CuNiAuO4 (Imma) was studied in r2SCAN+U, where its calculated electronic band gap Eg with SOC included equals 0.00 eV. Sr2Ag3Zn4Sn (#115) was studied in r2SCAN meta-GGA, where its real permittivity ε′ at 633 nm equals -13 and its imaginary part of the relative permittivity at 633 nm equals 20. Within r2SCAN+rVV10, Sn6As2Te3S (#12) is found to have a Sn 5s orbital occupancy per atom of 1.8, a centroid of the occupied Sn 5s PDOS (EF = 0) of -6.31 eV, a Sn 5p orbital occupancy per atom of 2.0, an As 4s orbital occupancy per atom of 1.7, a centroid of the occupied As 4s PDOS (EF = 0) of -10.77 eV and an As 4p orbital occupancy per atom of 3.6. Within r2SCAN+rVV10, Pb5Bi2S8 (#164) is found to have a S 3p orbital occupancy per atom of 4.7 and a centroid of the occupied S 3p PDOS (E_VBM = 0) of -2.68 eV. LaIr2GeP (#129) was studied in r2SCAN meta-GGA, where its density of states at the Fermi level with spin-orbit coupling equals 0.43 per eV per atom. Within r2SCAN+rVV10, ZrP2O6F2 (#164) is found to have a m* of holes parallel to the (001) plane of 1.6 m_e and an effective mass of holes in the c direction of 47 m_e. VSbS2 (#15) was studied in r2SCAN meta-GGA, where its V 3d partial density of states at the Fermi level per eV per V atom equals 0.74, its Sb 5s partial density of states at the Fermi level per eV per Sb atom equals 0.053, its Sb 5p partial density of states at the Fermi level per eV per Sb atom equals 0.32 and its S 3p partial density of states at the Fermi level per eV per S atom equals 0.14. Within r2SCAN meta-GGA, CaZn3Ga2 (#12) is found to have an average Ca Bader charge of 1.39 e, an average Zn Bader charge of -0.08 e and an average Ga Bader charge of -0.58 e. Ba2MgIr4Ge4 (Cmcm) was studied in r2SCAN meta-GGA, where its average volume per atom equals 20.9 A^3/atom. SrAgSi2 (#63) was studied in r2SCAN meta-GGA, where its small-sphere absorption in water over the 400–700 nm range equals 16 μm²/μm³ and its small-sphere absorption in water over the 700–1350 nm range equals 10 μm²/μm³. ZrTi2 (#63) was studied in r2SCAN meta-GGA (remark: elastically unstable), where its elastic stiffness C11 equals 169 GPa, its elastic stiffness C12 equals 80.0 GPa, its elastic stiffness C13 equals 69.1 GPa, its elastic stiffness C22 equals 164 GPa, its elastic stiffness C23 equals 79.4 GPa and its elastic stiffness C33 equals 173 GPa. Within r2SCAN+U, CdNiGe2O6 (#15) is found to have an average volume per atom of 11.7 A^3/atom. Mg9Ge5 (R-3) was studied in r2SCAN meta-GGA, where its bulk elastic modulus equals 57 GPa. C14H11O4Rb (#15) was studied in HSE06 hybrid DFT, where its calculated electronic band gap equals 4.61 eV. Within r2SCAN+rVV10, Ag2MnAlSe4 (#82) is found to have an electronic DOS at the Fermi energy of 0.41 per eV per atom. Y4PtAuSe2 (#10) was studied in r2SCAN+rVV10, where its G equals 36.0 GPa, its Young's modulus (Y) equals 94.1 GPa, its ν equals 0.31, its volumetric mass density equals 7.68 g/cc, its bulk modulus under hydrostatic loading equals 81.1 GPa and its universal elastic anisotropy (AU) equals 1.2.